Computed values

r2SCAN+rVV10 gives a nanosheet of SnBiSbTe<sub>4</sub> (remark: doubtful) an electron affinity of 4.40 eV. MS2 predicts that a nanosheet of Bi<sub>2</sub>SeTe<sub>2</sub> (two layers, parallel, Te over Te) (remark: doubtful) has an electron affinity of 5.22 eV. rev-vdW-DF2 gives a sheet of PbSe (two layers, parallel, Pb over Se) (remark: doubtful) an electron affinity of 5.95 eV. HSE06@PBE predicts that a nanosheet of ZrAsBr (two layers, parallel, As over Br) (remark: doubtful) has an electron affinity of 3.21 eV. r2SCAN+rVV10 gives a nanosheet of InSe (two layers, turned 180°, Se over Se) an electron affinity of 4.37 eV. r2SCAN+D3(BJ) predicts that a nanosheet of Bi<sub>2</sub>Se<sub>2</sub>Te (two layers, parallel, Se over Te) has an electron affinity of 4.73 eV. HSE06@PBE predicts that a nanosheet of Bi<sub>2</sub>Te<sub>2</sub>S (two layers, turned 180°, Te over S) has an electron affinity of 4.36 eV. DFT-LDA predicts that a nanosheet of WS<sub>2</sub> (two layers, parallel, S over a hollow) (remark: doubtful) has an electron affinity of 4.08 eV. revPBE+D3(BJ) predicts that a sheet of GaSe has an electron affinity of 3.68 eV. PBE+D3(BJ) gives a nanosheet of Ga<sub>2</sub>TeSe (two layers, parallel, Se over Te) (remark: doubtful) an electron affinity of 3.83 eV. DFT-LDA predicts that a sheet of MoS2 (two layers, turned 180°, S over S) has an electron affinity of 4.19 eV. DFT-LDA predicts that a nanosheet of GeBi<sub>2</sub>Te<sub>4</sub> (two layers, parallel, Te over Te) (remark: doubtful) has an electron affinity of 4.37 eV. SCAN gives a sheet of CdF2 (two layers, turned 180°, F over F) an electron affinity of 5.11 eV. HSE06@PBE gives a nanosheet of WSSe (two layers, parallel, S over Se) (remark: doubtful) an electron affinity of 2.94 eV. DFT-LDA predicts that a nanosheet of ZrNBr has an electron affinity of 4.92 eV. DFT-LDA predicts that a sheet of PtSSe (two layers, turned 180°, Se over Pt) (remark: doubtful) has an electron affinity of 5.47 eV. PBE+D3(BJ) gives a nanosheet of CdCl<sub>2</sub> an electron affinity of 4.00 eV. HSE06 hybrid DFT predicts that a nanosheet of WTe<sub>2</sub> (two layers, turned 180°, Te over W) has an electron affinity of 3.49 eV. PBE+D3(BJ) gives a nanosheet of ZrS<sub>2</sub> (two layers, parallel, S over S) an electron affinity of 5.40 eV. DFT-LDA gives a sheet of InS (two layers, turned 180°, S over S) an electron affinity of 5.06 eV. r2SCAN+D3(BJ) gives a nanosheet of Sb<sub>2</sub>SeTe<sub>2</sub> (two layers, turned 180°, Te over Sb) (remark: doubtful) an electron affinity of 4.86 eV. GGA-PBEsol predicts that a nanosheet of PbBr<sub>2</sub> has an electron affinity of 4.28 eV. PBE+D3(BJ) gives a sheet of MoSe2 (two layers, turned 180°, Se over Mo) an electron affinity of 3.95 eV. MS2 predicts that a nanosheet of InGaTe<sub>2</sub> (two layers, turned 180°, Te over In) (remark: doubtful) has an electron affinity of 4.18 eV.